Within an optimally tuned hybrid (PBE-based), CuAu-type In₀.₅Ga₀.₅P is found to have a tuned share of exact exchange at short range of 22.2 % and a spread of the Wannier function that it's tuned on of 3.29 Å².
Rb2ZrS3 (space group Cmcm) was studied in an optimally tuned hybrid (PBE-based), where its tuned share of exact exchange at short range equals 32.1 % and its spread of the Wannier function that it's tuned on equals 2.26 Å².
Within an optimally tuned hybrid (PBE-based), zircon-type ScAsO₄ (space group I4₁/amd) is found to have a tuned share of exact exchange at short range of 28.7 % and a spread of the Wannier function that it's tuned on of 0.94 Å².
Within an optimally tuned hybrid (PBE-based), rhombohedral TlOCl (space group R-3m) is found to have a tuned share of exact exchange at short range of 30.3 % and a spread of the Wannier function that it's tuned on of 1.80 Å².
Within an optimally tuned hybrid (PBE-based), rhombohedral GaGe₂P (space group R3m) is found to have a tuned share of exact exchange at short range of 23.9 % and a spread of the Wannier function that it's tuned on of 4.33 Å².
TlBiMo2O8 (space group Pccm) was studied in an optimally tuned hybrid (PBE-based), where its tuned share of exact exchange at short range equals 19.9 % and its spread of the Wannier function that it's tuned on equals 1.20 Å².
orthorhombic perovskite SnSrO₃ (space group Pnma) was studied in an optimally tuned hybrid (PBE-based), where its tuned share of exact exchange at short range equals 25.1 % and its spread of the Wannier function that it's tuned on equals 1.14 Å².
orthorhombic InS was studied in an optimally tuned hybrid (PBE-based), where its tuned share of exact exchange at short range equals 23.2 % and its spread of the Wannier function that it's tuned on equals 2.70 Å².
wurtzite-derived Mg₂SbN₃ (space group Cmc2₁) was studied in an optimally tuned hybrid (PBE-based), where its tuned share of exact exchange at short range equals 23.9 % and its spread of the Wannier function that it's tuned on equals 1.49 Å².
orthorhombic BaSi₂O₅ (space group Pnma) was studied in an optimally tuned hybrid (PBE-based), where its tuned share of exact exchange at short range equals 34.9 % and its spread of the Wannier function that it's tuned on equals 1.31 Å².
Within an optimally tuned hybrid (PBE-based), monoclinic TlRb₂H₃S₃ (space group Cm) is found to have a tuned share of exact exchange at short range of 45.7 % and a spread of the Wannier function that it's tuned on of 2.53 Å².
tetragonal AgKO (space group I4/mmm) was studied in an optimally tuned hybrid (PBE-based), where its tuned share of exact exchange at short range equals 21.2 % and its spread of the Wannier function that it's tuned on equals 1.18 Å².
CsZnInCl4 (space group Pnma) was studied in an optimally tuned hybrid (PBE-based), where its tuned share of exact exchange at short range equals 53.9 % and its spread of the Wannier function that it's tuned on equals 2.56 Å².
Within an optimally tuned hybrid (PBE-based), TlCl (space group Pm-3m) is found to have a tuned share of exact exchange at short range of 35.9 % and a spread of the Wannier function that it's tuned on of 1.99 Å².
Within an optimally tuned hybrid (PBE-based), monoclinic Sn₂OF₂ (space group C2/m) is found to have a tuned share of exact exchange at short range of 41.9 % and a spread of the Wannier function that it's tuned on of 2.09 Å².
Within an optimally tuned hybrid (PBE-based), Ga4AlSbP4 (space group Cm) is found to have a tuned share of exact exchange at short range of 25.8 % and a spread of the Wannier function that it's tuned on of 4.20 Å².